Calculated properties

MnFe (P-3m1) was studied in PBEsol, where its V/N equals 10.2 Å³/atom. Within SCAN, neutral Pt on the Te site (PtTe) (site 2 of 2) in Pt3S2Se2Te2 (P3m1) (36 atoms/cell) is found to have a density of electronic states g(E) within roughly 0.4 eV on either side of the Fermi level of 0.231 states/eV per atom. Within MACE-MPA-0 (machine-learned potential), CaSn4O9 (C2) is found to have a VRH shear modulus G of 23.44 GPa, an isotropic Young's modulus in the Voigt–Reuss–Hill (VRH) scheme of 64.22 GPa, a Γ-point frequency of the computational cell's topmost phonon branch of 731.0 1/cm, a ν_H of 0.370, a longitudinal sound speed in the polycrystalline material of 4.736 km s⁻¹ and a transverse sound velocity v_t of the polycrystalline aggregate of 2.150 km s⁻¹. Within HSE06, the (010) surface of Rb2H2Te (C2/c) (11.8 Å film) is found to have a specific surface energy of 0.18 J/m^2. The neutral Cd vacancy (VCd) (site 1 of 4) in Cd4Zn3SeTe6 (R3m) (42-atom supercell, referenced to the pure elements) was studied in r²SCAN+D4, where its formation enthalpy equals 2.55 eV. Within rVV10, L12 Pt3In is found to have a density of electronic states g(E) within roughly 0.4 eV on either side of the Fermi level of 0.745 states/eV per atom. As at the P position (AsP) in skutterudite IrP3 (Im-3) (1 out of 24) was studied in HSE06, where its energy of substitution equals 0.49 eV. Within PBEsol, neutral Te on the Se site (TeSe) in a sheet of ZrTiSe2Te2 (36 atoms/cell) is found to have a vacuum work function of 5.01 eV. the V5Ir (010) surface (Cmmm) (film 18.7 angstroms in thickness) was studied in LDA, where its density of electronic states g(E) within roughly 0.2 eV on either side of the Fermi level equals 0.999 states/eV per atom. Sr2Zn2HgAl (P-6m2) was studied in PET-MAD-S 1.6 (machine-learned potential), where its VRH shear modulus G equals 17.01 GPa, its isotropic Young's modulus in the Voigt–Reuss–Hill (VRH) scheme equals 43.91 GPa, its single-crystal elastic constant C11 equals 74.45 GPa, its single-crystal elastic constant C12 equals 31.49 GPa, its single-crystal elastic constant C13 equals 28.54 GPa and its single-crystal elastic constant C33 equals 30.61 GPa. The (001) surface of Pb2SnS3 (Pmmn) (11.8 Å film) was studied in r2SCAN, where its ionization potential equals 4.46 eV. the SrNiCu2Ga4 (10-10) surface (R-3m) (film 5.9 angstroms in thickness) was studied in PBEsol, where its calculated band gap equals 0.00 eV. Neutral Li at an interstitial site (Li_i) in FrOsF6 (R-3) (24 atoms/cell) was studied in BEEF-vdW, where its net magnetic moment of the simulation cell (spin only) equals 7.999 μ_B and its max. atomic spin moment m_s equals 2.070 μ_B. Within LDA, the (110) surface of Li2CdGe (Fm-3m) (6.7 Å film) is found to have a vacuum work function of 4.13 eV. Zn at the Pt position (ZnPt) (next to 6 Pd and 6 Pt) in YPt2Pd3 (C2/m) (1 out of 12) was studied in PBEsol, where its energy of substitution equals -0.38 eV. A (0001) film of Au2Ag3 (about 12 Å thick ({111} on the underlying cubic axes), with Pd for the outermost Ag) was studied in HSE06, where its density of electronic states g(E) within roughly 0.2 eV on either side of the Fermi level equals 0.404 states/eV per atom. ZrNi2Si2 (P4/nmm) was studied in PET-OMat-S (machine-learned potential), where its bulk modulus B_0 equals 167 GPa. Within r2SCAN, Al at the Zn position (AlZn) in ZnIn3AsTe4 (P1) (1 out of 4) is found to have a cell parameter a of 6.224 Å, a cell parameter along the b axis of 7.581 Å, a c-axis length of 7.604 Å, an average bond length at the dopant site (4 nearest neighbors) of 2.610 Å and a ΔV_atom/V_atom of 0.844 %. Within PBEsol, Hf2Ti3CN4 (I4mm) is found to have a density of electronic states g(E) within roughly 0.4 eV on either side of the Fermi level of 0.359 states/eV per atom. Within r2SCAN, the neutral Au vacancy (VAu) in Ta4AuSiC2 (P-6m2) (32 atoms/cell) is found to have an average outward relaxation of the first-neighbor shell around the defect of -0.018 Å and a maximum change in position of a host atom of 0.066 Å. The (11-20) surface of Hf2Ta2C3 (R3m) (8.0 Å film) was studied in r2SCAN, where its average nearest-neighbor distance equals 2.123 Å, its slab thickness between the outermost nuclei equals 6.562 Å and its minimum interatomic distance equals 2.022 Å. Ca5LaAg4Ga2 (I4mm) (distant pair) was studied in TM (remark: doubtful: it includes the strain energy of another functional's geometry), where its E(pair) − E(isolated defects) equals -0.298 eV. BeZn3HgTe5 (P1) was studied in PBEsol, where its m_h* (harmonic average over directions) equals 0.191 m_e and its alloy formation enthalpy from the I-4 parent compounds BeZn4Te5 and BeHg4Te5 equals 2.998 meV/atom. Nb2Sn4S6Se5Cl (P3m1) (far pair) was studied in r2SCAN (remark: doubtful: the average over energy may be far from the value at the Fermi level itself, and can even change the other way), where its density of electronic states g(E) within roughly 0.4 eV on either side of the Fermi level equals 0.151 states/eV per atom. wurtzite ZnO (P6_3mc) was studied in r2SCAN, where its bulk modulus B_0 equals 150 GPa. Experiment gives it a bulk modulus of 139 GPa (wurtzite). Within HSE06, neutral Ag on the Sc site (AgSc) (next to 4 Ag and 9 Sc) in Sc4RuAg (P4/mmm) (24-atom supercell, referenced to the pure elements) (remark: doubtful: it includes the strain energy of another functional's geometry) is found to have a formation enthalpy of 0.12 eV. Within PBEsol, Bi substituting for Ge (site 2 of 9) in Sn2Ge9Si5 (Cm) (1 in 27) is found to have a density of electronic states g(E) within roughly 0.4 eV on either side of the Fermi level of 0.177 states/eV per atom. Pt at the Ag position (PtAg) in SrAgCuSi2 (I-4m2) (1 out of 5) was studied in SevenNet-0 (machine-learned potential), where its energy of substitution equals -1.72 eV. Within r2SCAN, a sheet of Sn4TeS7 (P3m1) (1 layer) (remark: doubtful) is found to have an E_vac − E_CBM of 5.35 eV. Within r²SCAN+SOC, O at the F position (OF) in Rb2NbF6 (P-3m1) (x_O = 8.33%) is found to have a density of electronic states g(E) within roughly 0.4 eV on either side of the Fermi level of 0.579 states/eV per atom. The neutral O vacancy (VO) (site 5 of 8) in Mg3In2SnO8 (Cm) (28 atoms/cell) was studied in r2SCAN, where its average outward relaxation of the first-neighbor shell around the defect equals 0.028 Å and its maximum change in position of a host atom equals 0.229 Å. A neutral N vacancy (next to 3 In and 1 Sc) in ScInAlN3 (P3m1) (48-atom cell) was studied in r2SCAN (remark: doubtful: two programs disagree under PBEsol), where its calculated largest gap near E_F equals 1.170 eV.